RhVSb (F-43m)
functional: r²SCAN
modulus of elasticity in shear: 45.9 GPa
Young modulus: 124 GPa
Poisson's ratio σ: 0.36
density: 8.20 g/cc
bulk modulus: 144 GPa
universal elastic anisotropy (A_U): 0.00

LaFeAl (C2/m)
functional: r²SCAN
remark: metallic, and in good metals electrons carry most of the heat
Pugh's ductility index (B/G): 1.82
v_l: 4.17 km/s
speed of sound (transverse waves): 2.35 km/s
average speed of sound: 2.61 km/s
Debye temperature θ_D: 278 K
minimal lattice thermal conductivity (k_min): 0.63 W/(m K)

LaNi2GeP (P4/nmm)
functional: r²SCAN
modulus of elasticity in shear: 71.3 GPa
Young modulus: 182 GPa
Poisson's ratio σ: 0.27
density: 7.46 g/cc
bulk modulus: 134 GPa
universal elastic anisotropy (A_U): 0.42

Zn13Yb (Fm-3c)
functional: r²SCAN
DOS at E_F with SOC: 0.20 per eV per atom

AgHf2C (Cmcm)
functional: r²SCAN
DOS at the Fermi level: 0.49 per eV per atom

OsO5P (C2/c)
functional: r²SCAN
energy above hull (E_hull): 0.0 meV per atom
atomisation energy per atom: 5.37 eV per atom
density: 5.80 g/cc
ΔE_f with SOC: -1.704 eV per atom

Zr4Ti (Ibam)
functional: r²SCAN
spectral width of the hyperbolic regime: 0.00 eV
interband ε_2 averaged over 800–2500 nm: 53

RhRuLaSi2 (I-4m2)
functional: r²SCAN
real relative permittivity (n² − k²) at 633 nm: 3.6
imaginary part of the dielectric function at 633 nm: 17

ScZnGaSi (Pmmm)
functional: r²SCAN
electric field gradient (EFG) V_zz at silicon nuclei: 5.02 ×10²¹ V/m²
Si quadrupolar asymmetry parameter η_Q: 0.24

FeTlKCl5 (C2/c)
functional: r2SCAN+U+rVV10
energy above hull (E_hull): 65 meV per atom
density: 3.39 g/cc
ΔE_f with SOC: -1.332 eV per atom

Lu5As2O10Cl (C2/m)
functional: r²SCAN
effective hole mass along a direction 8° from the a axis: 1.4 m_0
effective mass of holes at 8° to the ab-plane normal: 10 m_0
m_h* along b: 12 m_0

LiMn5Cl12 (C2/m)
functional: r2SCAN+U+rVV10
energy above hull (E_hull): 9 meV per atom
density: 2.92 g/cc

ZrNd2Rb2Se6 (C2/m)
functional: r2SCAN+rVV10 shifted to the HSE06 gap
static refractive index n(0): 2.38
high-frequency dielectric constant ε_∞: 5.66
refractive index n (λ = 589 nm): 2.63
optical birefringence (λ → ∞): 0.220
birefringence at 589 nm: 0.358
E_onset (direct absorption, α = 1/μm): 2.88 eV

Pt5MnTi4 (Pmmm)
functional: r²SCAN
ω_p: 4.64 eV
root-mean-square Fermi velocity: 4.58 ×10⁵ m/s
figure of merit ρ_0λ: 11.4 ×10⁻¹⁶ Ω m²
minimum plasma energy ħω_p: 2.95 eV
maximum plasma frequency: 5.91 eV
ρλ product along the best axis: 7.44 ×10⁻¹⁶ Ω m²

MnYCsCl6 (P312)
functional: r2SCAN+U+rVV10
electron occupation of the 5p subshell per cesium atom: 6.0
occupied Cs 5p band centre relative to the VBM: -6.51 eV
electron occupation of the 4d subshell per yttrium atom: 1.6
electron occupation of the 3d subshell per manganese atom: 5.2
occupied Mn 3d band centre relative to the VBM: -2.53 eV
electron occupation of the 3p subshell per chlorine atom: 5.6

AuPd6Ba2P (C2/m)
functional: r²SCAN
DOS at the Fermi level: 0.30 per eV per atom

MnGeF6 (R-3)
functional: r2SCAN+U
d_NN(Ge–F): 1.80 Å
d_NN(Mn–F): 2.12 Å

AuAg3Se3 (P-1)
functional: r²SCAN
average Bader charge of Ag: 0.36 e
average Bader charge of Au: 0.01 e
average Bader charge of Se: -0.36 e

AlMnTe4 (P2/m)
functional: r2SCAN+rVV10
average QTAIM atomic volume of Mn: 12.1 Å^3
average QTAIM atomic volume of Al: 7.2 Å^3
average QTAIM atomic volume of Te: 36.1 Å^3

Zr5Sc (Cmmm)
functional: r²SCAN
real relative permittivity (n² − k²) at 633 nm: -6.1
imaginary part of the dielectric function at 633 nm: 17

BiInSc6 (P4/mmm)
functional: r²SCAN
DOS at E_F with SOC: 0.68 per eV per atom

InTl2RbBr6 (R-3)
functional: r2SCAN+rVV10
hole eff. mass (ab plane): 1.4 m_0
hole eff. mass (c direction): 6.5 m_0

Cu3PO4F3 (R3)
functional: r2SCAN+U
mean atomic volume: 14.4 Å3/atom

La2Ge2Si (C2/m)
functional: r²SCAN
bulk modulus B: 70 GPa